DFT-r2SCAN run on B-doped a-Ti0.50Si0.50/Si contact sample 7 (dopant on Si site 3, layer 1, coordination: 4 Ti + 2 Si) finished: ΔV (doped − undoped) = -8.24 Å³, energy left over after taking out the dopant atom = 0.0013 eV, absolute residual volume change after dopant removal = 0.021 Å³
r²SCAN (our DFT code, on a learned potential's structure, mesh ang: 45) run on second variant of the Σ11(332) rhodium grain boundary with carbon in interstice 1, hydrogen in interstice 2, the host atom at the large-volume site replaced by sulfur and the one at the small-volume site by carbon finished: E_seg per defect = -0.3 eV, GB energy = 0.89 J/m2
LDA (VASP, on a learned potential's structure, mesh ang: 32) run on a Σ3(111) grain boundary in Ir with O in hole 2 finished: E_seg per defect = -1.69 eV
r²SCAN (VASP, on a learned potential's structure) run on S hopping along Si⁰-Si²⁺-O at a Si(001)/SiO2 interface, model B (entry 45: Si-Si 2.33 Å, Si-O-Si 149°) finished: migration barrier Em = 2.92 eV
HSE06 (VASP, on relaxed structures, arrangements: 3) run on single H hop via Si⁰-Si²⁺-O (Si(001)/SiO2 interface, model A, entry #12, r(Si-Si) = 2.33 Å, θ(Si-O-Si) = 138°, ε = +1.0%, q = +1) finished: site energy difference (final site minus initial site) = -0.09 eV
LDA (SIESTA, on a learned potential's structure, single-ζ) run on Σ19(116) grain boundary in Cu with substitutional O at the tight site finished: RA product = 0.36 fΩ m²
BEEF-vdW (VASP, free layers: 3, k points: 12, layers: 6) run on O2 on a Pt(111)-supported Rh monolayer with no preadsorbed species finished: E_act (O2 diss.) = 0.00 eV, O2 dissociative adsorption energy E_ads = -4.38 eV, Φ before O2 adsorption = 5.39 eV
the mean of r²SCAN and BEEF-vdW run on O* on the Ir(111)-supported Ru monolayer with +4.5% applied strain finished: O adatom adsorption energy (1/4 ML) = -3.18 eV, incremental adsorption energy of O from 1/4 to 1/2 ML coverage = -2.49 eV, energy cost of switching the first and second atomic layers with O on the surface = 0.20 eV per atom